{"compound": "RhAl8", "space_group": "No. 139", "method": "r²SCAN", "interband ε2 (0.5 eV)": 189, "interband ε2 (0.75 eV)": 89, "interband ε2 (1 eV)": 50, "interband ε2 (1.25 eV)": 35, "interband ε2 (1.5 eV)": 34, "interband ε2 (2 eV)": 28}
{"compound": "CrFeNi", "space_group": "I4mm", "method": "r²SCAN", "interband ε2 (3 eV)": 24, "interband ε2 (5 eV)": 6.7}
{"compound": "Pt2CuGe", "space_group": "No. 63", "method": "r²SCAN", "interband ε2 (3 eV)": 13, "interband ε2 (5 eV)": 6.5}
{"compound": "InSb2Se", "space_group": "No. 8", "method": "r²SCAN+rVV10", "interband ε2 (3 eV)": 18, "interband ε2 (5 eV)": 5.8}
{"compound": "TiTaGeC", "space_group": "P63mc", "method": "r²SCAN", "interband ε2 (0.5 eV)": 37, "interband ε2 (0.75 eV)": 30, "interband ε2 (1 eV)": 33, "interband ε2 (1.25 eV)": 31, "interband ε2 (1.5 eV)": 20, "interband ε2 (2 eV)": 16}
{"compound": "BaMgZnGa", "space_group": "No. 160", "method": "r²SCAN", "interband ε2 (0.5 eV)": 50, "interband ε2 (0.75 eV)": 39, "interband ε2 (1 eV)": 29, "interband ε2 (1.25 eV)": 20, "interband ε2 (1.5 eV)": 22, "interband ε2 (2 eV)": 14}
{"compound": "Zr6IrN4", "space_group": "No. 63", "method": "r²SCAN", "interband ε2 (0.5 eV)": 91, "interband ε2 (0.75 eV)": 42, "interband ε2 (1 eV)": 38, "interband ε2 (1.25 eV)": 32, "interband ε2 (1.5 eV)": 24, "interband ε2 (2 eV)": 16}
{"compound": "Sr2Cu6Ge2P3", "space_group": "No. 139", "method": "r²SCAN", "interband ε2 (3 eV)": 10, "interband ε2 (5 eV)": 8.4}
{"compound": "MoAl6", "space_group": "Cmcm", "method": "r²SCAN", "interband ε2 (0.5 eV)": 37, "interband ε2 (0.75 eV)": 35, "interband ε2 (1 eV)": 27, "interband ε2 (1.25 eV)": 20, "interband ε2 (1.5 eV)": 17, "interband ε2 (2 eV)": 26}
{"compound": "SrCaY2S4", "space_group": "No. 10", "method": "r²SCAN", "interband ε2 (0.5 eV)": 0.91, "interband ε2 (0.75 eV)": 0.58, "interband ε2 (1 eV)": 8.1, "interband ε2 (1.25 eV)": 4.1, "interband ε2 (1.5 eV)": 2.0, "interband ε2 (2 eV)": 0.95}
{"compound": "LaIr2Ge2", "space_group": "No. 139", "method": "r²SCAN", "interband ε2 (3 eV)": 15, "interband ε2 (5 eV)": 9.6}
{"compound": "Ni3Ti-type ZrPd3", "method": "r²SCAN", "interband ε2 (3 eV)": 25, "interband ε2 (5 eV)": 10}
{"compound": "MgHf2Ga9", "space_group": "No. 123", "method": "r²SCAN", "interband ε2 (0.5 eV)": 151, "interband ε2 (0.75 eV)": 71, "interband ε2 (1 eV)": 46, "interband ε2 (1.25 eV)": 37, "interband ε2 (1.5 eV)": 34, "interband ε2 (2 eV)": 30}
{"compound": "Ni2PtAu", "space_group": "Pmmm", "method": "r²SCAN", "interband ε2 (0.5 eV)": 92, "interband ε2 (0.75 eV)": 57, "interband ε2 (1 eV)": 45, "interband ε2 (1.25 eV)": 35, "interband ε2 (1.5 eV)": 30, "interband ε2 (2 eV)": 19}
{"compound": "Ba2Mg3InGe4", "space_group": "P-4m2", "method": "r²SCAN", "interband ε2 (3 eV)": 18, "interband ε2 (5 eV)": 6.0}
{"compound": "U6Ni", "space_group": "No. 140", "method": "r²SCAN", "interband ε2 (3 eV)": 25, "interband ε2 (5 eV)": 14}
{"compound": "V4SiC2", "space_group": "No. 63", "method": "r²SCAN", "interband ε2 (3 eV)": 16, "interband ε2 (5 eV)": 11}
{"compound": "La2MgCoZn", "space_group": "P4/mmm", "method": "r²SCAN", "interband ε2 (0.5 eV)": 89, "interband ε2 (0.75 eV)": 58, "interband ε2 (1 eV)": 36, "interband ε2 (1.25 eV)": 26, "interband ε2 (1.5 eV)": 28, "interband ε2 (2 eV)": 14}
{"compound": "Nb2PdIn", "space_group": "No. 51", "method": "r²SCAN", "interband ε2 (3 eV)": 16, "interband ε2 (5 eV)": 11}
{"compound": "MAB phase manganese aluminium boride", "space_group": "No. 65", "method": "r²SCAN", "interband ε2 (3 eV)": 13, "interband ε2 (5 eV)": 9.1}
{"compound": "Cu5Sb", "space_group": "No. 65", "method": "r²SCAN", "interband ε2 (0.5 eV)": 46, "interband ε2 (0.75 eV)": 26, "interband ε2 (1 eV)": 18, "interband ε2 (1.25 eV)": 15, "interband ε2 (1.5 eV)": 16, "interband ε2 (2 eV)": 12}
{"compound": "Ba2Pt4ZnGe3", "space_group": "P-4m2", "method": "r²SCAN", "interband ε2 (3 eV)": 8.6, "interband ε2 (5 eV)": 6.0}
{"compound": "Sr3Pd4Ge4", "space_group": "I-43m", "method": "r²SCAN", "interband ε2 (0.5 eV)": 55, "interband ε2 (0.75 eV)": 26, "interband ε2 (1 eV)": 19, "interband ε2 (1.25 eV)": 27, "interband ε2 (1.5 eV)": 20, "interband ε2 (2 eV)": 16}
{"compound": "Ba2Pt3Ga5", "space_group": "No. 72", "method": "r²SCAN", "interband ε2 (0.5 eV)": 93, "interband ε2 (0.75 eV)": 48, "interband ε2 (1 eV)": 35, "interband ε2 (1.25 eV)": 27, "interband ε2 (1.5 eV)": 24, "interband ε2 (2 eV)": 14}
{"compound": "BaMgSi", "space_group": "P4/nmm", "method": "r²SCAN", "interband ε2 (3 eV)": 16, "interband ε2 (5 eV)": 5.1}
{"compound": "Ba6Pd2HBr3", "space_group": "No. 12", "method": "r²SCAN+rVV10", "interband ε2 (3 eV)": 2.2, "interband ε2 (5 eV)": 3.8}
{"compound": "Ca2YAu3", "space_group": "Cmmm", "method": "r²SCAN", "interband ε2 (3 eV)": 6.8, "interband ε2 (5 eV)": 5.8}
{"compound": "Li5Mg7", "space_group": "No. 12", "method": "r²SCAN", "interband ε2 (3 eV)": 4.1, "interband ε2 (5 eV)": 0.70}
{"compound": "Ba2AuAl3", "space_group": "No. 69", "method": "r²SCAN", "interband ε2 (3 eV)": 6.7, "interband ε2 (5 eV)": 6.0}
{"compound": "HfAgGe", "space_group": "No. 139", "method": "r²SCAN", "interband ε2 (0.5 eV)": 29, "interband ε2 (0.75 eV)": 28, "interband ε2 (1 eV)": 23, "interband ε2 (1.25 eV)": 20, "interband ε2 (1.5 eV)": 18, "interband ε2 (2 eV)": 19}
{"compound": "MgZr6Zn23", "space_group": "No. 225", "method": "r²SCAN", "interband ε2 (3 eV)": 17, "interband ε2 (5 eV)": 11}
{"compound": "Hf6Ru5Ir", "space_group": "No. 71", "method": "r²SCAN", "interband ε2 (3 eV)": 16, "interband ε2 (5 eV)": 13}